First-principles data

Within r2SCAN ΔSCF, S on N's site next to Zn on Al's site in wurtzite AlN (space group P63mc) (charge 0, atom: Zn with 3 N at 1.97 to 1.98 Å and 1 S at 2.25 Å, part of the defect) (remark: such values missed their lab check, which had only other elements) is found to have a core-level Zn 2p binding-energy shift (relative to Zn on Al's site at charge -1) of 0.88 eV, an initial-state part of the Zn 2p shift (relative to Zn on Al's site at charge -1) of 1.15 eV and a final-state (screening) part of the Zn 2p shift (relative to Zn on Al's site at charge -1) of -0.27 eV.
the reaction N2H4* → NH2NH* + H* on Ir(111) precovered with 2.9 CH2CHCH2 per nm² (1.03 nm² cell) was studied in RPBE//rev-vdW-DF2, where its activation barrier from the adsorbed reactant equals 0.87 eV and its energy of the transition state less that on the clean surface, both relative to the gas equals 0.97 eV.
Within r2SCAN+rVV10, the band of the C-O stretch of O bonded to C and Hf (mixed with the rock of CH3 bonded to C; the lower in wavenumber of 2 such; 2 modes per cell) at the reacting site after the step O-H* + Hf(OiPr)4 → O-Hf(OiPr)3* + iPrOH on α-cristobalite SiO2(101) with 4.9 single silanols per nm² (1.6 nm² cell) (remark: the product may have lower forms) is found to have a mean length of the stretching bonds of 1.425 Å, a Cartesian force constant between the bond's two atoms (along the bond) of 16.6 eV/Å² and a share of the named motion in the band of 40 %.
Within rev-vdW-DF2, CH$_3$I adsorbed on Al-terminated D023-ZrAl$_3$(110) is found to have a zero-point energy change on adsorption of 0.01 eV, a net Bader charge on the adsorbate of -0.05 e, a work function change on adsorption (one adsorbate per 1.47 nm²) of -0.40 eV and a highest harmonic wavenumber of the adsorbate of 3111 cm-1.